Calculated properties

Zr3AlS (Cmcm) | r²SCAN | volume 20.2 Å³ per atom
In7P2As3Sb2 (R3m) | GGA-PBEsol | volume 29.2 Å³ per atom
Rh2In2Sn (P-3m1) | HISS | calculated band gap 0.00 eV
In2Ga4Te5Se (Cm), +3% biaxial (010) strain at constant perpendicular cell length | OFR2 | calculated smallest direct gap 1.018 eV
CrHfF6 (I4/mmm), at a pressure of 6 GPa | PBEsol+DMFT | largest lasting moment of a d shell in the paramagnet 3.906 μB | largest instantaneous moment of a d shell 3.929 μB
YSc3In2N6 (Amm2), -2.4% biaxial strain in the (001) plane | r²SCAN (remark: doubtful: two programs disagree under PBEsol) | hole mass (harmonic mean over directions) 0.606 m_e
BaPbAl4Se4Te4 (C222) | N12 | mean electron effective mass 0.89 electron masses
Pd4Ag5 (Immm), +3% biaxial (100) strain at constant perpendicular cell length | r²SCAN | density of states within about 0.2 eV of the Fermi level 0.407 states/eV per atom | energy relative to the unstrained cell 25.00 meV/atom | mean in-plane stress, positive in tension 7.507 GPa
PbSiP2 (P3m1), -4.5% biaxial (0001) strain at constant perpendicular cell length | optB88-vdW | calculated band gap 0.00 eV
In4Al2N3Sb3 (P3m1), at the lattice parameters of In4Al2N3As3 | GGA-PBEsol | density of states within about 0.4 eV of the Fermi level 0.274 states/eV per atom
Nb2IrAl5 (C2/m) | HSE | density of states within about 0.2 eV of the Fermi level 0.434 states/eV per atom | shear modulus (Hill average) 50.03 GPa | Young's modulus (Hill average) 135.6 GPa | Poisson's ratio (Hill average) 0.355 | longitudinal speed of sound in a polycrystal 5.739 km/s | transverse speed of sound in a polycrystal 2.722 km/s
Fe2AlB2 (Cmmm), +2.4% biaxial strain in the (001) plane | CHGNet 0.3.0 (machine-learned potential) | energy relative to the unstrained cell 6.843 meV/atom | mean in-plane stress, positive in tension 4.759 GPa
C20H14N2S6 (P2_1/c), at a pressure of 1.5 GPa | LDA | calculated smallest direct gap 0.661 eV
Cs2HfClBr5 (I4mm) | HSE | density 4.316 g/cm³ | mean distance to the nearest neighbour 2.859 Å | lattice constant a 7.827 Å | lattice constant c 11.04 Å | mean distance from the Cs site to its 12 nearest neighbours 3.916 Å
Mn3AlTe6 (Pm), at a pressure of 3 GPa | GGA-PBEsol | density of states within about 0.2 eV of the Fermi level 0.504 states/eV per atom | largest spin moment on one atom 3.344 μB
Mo2Ir3Ni3 (P-6m2) | RPA@r²SCAN | formation energy -0.20 eV per atom
B7NAs6 (I-4m2) | GFN1-xTB (tight binding) | volume 12.0 Å³ per atom
ZrAl3-type MnPd3 | HSE (remark: not the ground state) | net magnetic moment 1.28 μB per atom
V3Fe4Ga (Pmmm) | r²SCAN (remark: doubtful; without LO-TO splitting) | highest zone-center phonon frequency 293 cm⁻¹
Zr2InGe (P4/mmm), at the lattice parameters of Ti2InGe | r²SCAN | calculated band gap 0.00 eV
NbMoAl6 (P4/mmm), [001] axis strained uniaxially by -4.5% | rVV10 | density of states within about 0.2 eV of the Fermi level 0.495 states/eV per atom | energy relative to the unstrained cell 24.03 meV/atom | uniaxial stress, positive in tension -11.23 GPa
LaNd2SnO (P4/mmm), -2% biaxial strain in the (001) plane | HSE | calculated band gap 0.00 eV
KCrSe2 (R-3m) | HSE | calculated band gap 1.74 eV
LiLa2NbO6 (P21/c), +1.2% biaxial strain in the (001) plane | r²SCAN | calculated band gap 3.89 eV
SrC2 (P-1), started as P-1 (form 1) | GGA-PBEsol | formation energy 0.08 eV per atom [experiment: SrC2 (tetragonal, I4/mmm): formation enthalpy = -84 kJ/mol, or -0.29 eV/atom]
MgBePbSiAs4 (C2) | HSE | mean distance from the Si site to its 4 nearest neighbours 2.393 Å
Cd2SnSe3S (Cc) | HSE | formation energy -0.52 eV per atom
SrCu2GeO4 (P3_221) | MACE-MPA-0+D3(BJ) (machine-learned potential) | lowest optical phonon at the zone centre (negative if imaginary) 60.18 cm⁻¹
BaSn3S4 (Cmmm) | AM05 | formation energy -0.87 eV per atom
NaSeO4 (P-1) | HSE06+BSE | binding energy of the lowest direct exciton 2.802 eV | energy of the lowest bright exciton 3.872 eV
KLiTlBi (R3m) | r²SCAN | lowest optical phonon at the zone centre (negative if imaginary) 68.46 cm⁻¹
Pt5SnP (P4/mmm) | HSE | density of states within about 0.2 eV of the Fermi level 0.285 states/eV per atom